Calculated properties

crystal & system & functional & remark & net Mo deposition per ALD cycle at 100 °C [atoms/nm²] \\
\hline
CpMo(CO)3H/purge/O$_2$/purge recipe for thermal ALD of Mo on Mo(110) & doses: 10 Pa for 2 s then 100 Pa for 10 s, with 5 s purges & a mean-field microkinetic model on RPBE//rev-vdW-DF2 (worse than guessing on published processes) & this model missed its lab check; the model has no sink for the precursor's carbon, so any that stays limits growth; saturation is unsure, as dense layers rebuild the surface; no growth of Mo, with solid Mo4O11 favoured; that may be false, as this functional puts deposition too far uphill & 0.00 \\